Computed values

harmonic transition-state theory on optB88-vdW//rev-vdW-DF2 run on AlH(CH3)2* → AlH(CH3)* + CH3* over IrAl(110) terminated by Al and Ir, Cl precoverage 7.8 nm⁻², surface cell area 1.02 nm² (remark: the same calculation in rev-vdW-DF2 missed its lab check on clean surfaces' barriers; the layer rearranges into a higher form than its reference, and a lower one may exist; the saddle has no imaginary mode on a rigid slab; the surface itself rearranges; the barrier may be too low, as DFT didn't follow the whole path) finished: base-10 logarithm of the per-site reverse rate constant in s⁻¹ at 300 °C and unit coverages = 4.5
HSE06 (relaxed in HSE06) run on interstitial O2 in amorphous In-Ga-O (In:Ga = 1:5), adjacent to a void, where the 0 charge state is a spin-triplet O2 molecule with one O coordinated to In at 2.55 Å and the other to no cation, EF at the conduction band edge, with respect to gaseous O2 (remark: a learned potential made the glass; not checked against measurements, and a related check on crystals missed; without dispersion; one site in one model) finished: formation energy in charge state -1 = 0.29 eV, formation energy in charge state -2 = -0.50 eV
HSE run on α-quartz SiO2 (P3221), Hf on Si's site next to Zr on Si's site, charge +1, spin 1/2, about C1 symmetry, nucleus: O with 1 Si at 1.62 Å and 1 Zr at 1.93 Å, 2.48 Å from the atom with the most spin finished: p-orbital spin population in the atom's PAW sphere = 0.057 electrons
HSE run on wurtzite ZnO, substitutional tellurium impurity at the oxygen site, charge +1, spin 1/2, about C1 symmetry, nucleus: O with 4 Zn at 1.95 to 2.01 Å, 3.18 Å from the atom with the most spin finished: principal component of A(¹⁷O) with the smallest absolute value = -13.8 MHz, principal component of A(¹⁷O) with the second-largest magnitude = -13.9 MHz, largest-magnitude principal value of the ¹⁷O hyperfine tensor = -56.5 MHz, core correction A1c to the ¹⁷O Fermi-contact hyperfine coupling = 12.1 MHz
r²SCAN+rVV10 run on polar orthorhombic (Pca21) Hf0.5Zr0.5O2 with Be on 3.12% of the cation sites and compensating vacancies on 1.56% of the O sites, (111) epitaxial film, biaxial strain of 0%, alloy modelled by one Zr16Hf15BeO63 SQS, spatially uniform switching where the spacer layers turn polar and the polar layers turn into spacers finished: V/N_cation at the transition state = 33.52 Å3, calculated band gap (at the transition state) = 4.49 eV
r²SCAN with HSE06 band edges run on BN (F-43m), substitutional potassium impurity at the boron site, at the chemical-potential limit giving the lowest formation energy, Δμ(K) = 0 eV, Δμ(B) = -1.6 eV (elemental references) (remark: not converged with the cell's size; not checked against measurements) finished: formation energy E_f of the defect with charge +2 for a Fermi level at the top of the valence band = 12.67 eV, formation energy E_f of the defect with charge +1 for a Fermi level at the top of the valence band = 13.72 eV, formation energy E_f of the defect with charge 0 for a Fermi level at the top of the valence band = 15.63 eV, formation energy E_f of the defect with charge -2 for a Fermi level at the top of the valence band = 21.37 eV
CCSD(T)//ωB97X-D3(BJ) run on gas-phase dissociation Mo(CO)(PMe3) → Mo(PMe3) + CO (remark: not checked against measurements; some of this molecule's thresholds have a large triples correction; a ground state's spin is unsure) finished: 0 K bond dissociation energy = 1.62 eV
r²SCAN on HSE06 geometries run on wurtzite AlN (P63mc), substitutional iridium impurity at the aluminum site, charge +1, spin 1/2, about C1 symmetry, nucleus: N with 3 Al at 1.87 to 1.92 Å and 1 Ir at 1.99 Å, 1.99 Å from the atom with the most spin finished: CQ(¹⁴N) = 2.61 MHz, Voronoi atomic spin population ρ = 0.114 electrons
r²SCAN+rVV10 run on wurtzite-type GaN(0001) capacitor with V-terminated VN(111) electrodes at zero bias, 8 cation planes thick, rock-salt VN strained to fit the film, single domain, planes counted from the interface that the polarization points away from (remark: not checked against measurements; an interface reacted) finished: out-of-plane polar shift between the cation and anion sublattices at cation layer 1 = 1.03 Å, out-of-plane polar shift between the cation and anion sublattices at cation layer 2 = 0.67 Å, out-of-plane polar shift between the cation and anion sublattices at cation layer 3 = 0.67 Å, out-of-plane polar shift between the cation and anion sublattices at cation layer 4 = 0.67 Å, out-of-plane polar shift between the cation and anion sublattices at cation layer 5 = 0.66 Å, out-of-plane polar shift between the cation and anion sublattices at cation layer 6 = 0.67 Å
r²SCAN+rVV10 run on a single Al adatom at an A step (with a square microfacet) of Hf(0001) (remark: this method missed its lab check on metal adatoms; the program warned about an electronic state; the slab's magnetism may be an artefact) finished: adsorption energy at the step foot, relative to the free atom (negative = bound) = -4.528 eV
r²SCAN molecular dynamics run on (100)-oriented Ge slab with a 2×1 reconstruction and every dimer atom singly terminated by Cl, one impact of a neutral 50 eV Ar atom, normal incidence, aimed at a point 0.1 Å from the middle of the widest gap between the top atoms, trajectory passing 0.09 Å from a Ge atom 2.6 Å below the top and 1.91 Å from a Ge atom 4.0 Å below the top, slab at 0 K, at peak force on the projectile (remark: one trajectory, not a mean) finished: force felt by the impacting particle = 109.2 eV/Å, separation between the projectile and its nearest Ge neighbour = 1.34 Å, E_kin,proj = 3.95 eV
r²SCAN run on In-Ga-Zn oxide (amorphous, 1:4:1 metal atomic ratio), In atom (bonded to 5 O; 3.39 Å from the defect) at an O vacancy holding two H (charge 0; as two H on metals; the missing O was bonded to 1 In, 1 Ga and 1 Zn; nearest metals Zn at 2.1 Å, Ga at 2.2 Å, In at 2.6 Å, Ga at 2.8 Å and Zn at 3.1 Å) (remark: not checked against measurements; a learned potential made the glass; with the core hole its sign may differ) finished: ΔEB(In 1s, initial state) with respect to the pristine-film In average = 0.21 eV, change in the atom's initial-state In 1s binding energy on introducing the defect = -0.07 eV
GGA-PBEsol run on single Ir atom adsorbed on Zr(0001) (remark: the adatom is metastable, as it's lower once it enters or rearranges the surface) finished: ΔE for adatom–surface atom exchange = -0.312 eV
DFT-LDA run on rutile TiO2 with 2 Ti replaced by Al and 1 by Mo in a supercell of 16 formula units, lowest-energy supercell configuration found, free of stress, orthorhombic Fmm2, undistorted rutile cell axes a ≤ b, single domain at 0 K, clamped cell (remark: the same calculation in r2SCAN+rVV10 missed its lab check; functionals disagree on whether it's polar; undoped rutile TiO2 comes out much too soft) finished: lowest principal value of the static dielectric constant κ = 117, middle principal value of the diagonalised static permittivity tensor = 184, static relative permittivity εr (maximum principal value) = 219
PBEsol ΔSCF on r²SCAN geometries run on monoclinic HfO2 (P21/c), In on Hf's site next to a vacancy of O, charge -3, on the O site with 3 Hf at 2.04 to 2.14 Å, atom: In with 4 O at 2.14 to 2.77 Å, part of the defect (remark: such values missed their lab check, which had only other elements) finished: In 3d BE shift referenced to the indium-on-hafnium defect with charge -1 = -0.93 eV
r²SCAN-D4//ωB97X-D3(BJ) run on WH3Br2···AlH2Br product complex formed by gas-phase ligand exchange between WH2Br3 and AlH3, multiplicity: doublet (remark: not checked against measurements; strong spin-orbit coupling is left out) finished: enthalpy minus the summed enthalpies of the isolated reactants, all at 298 K = -180.0 kJ mol⁻¹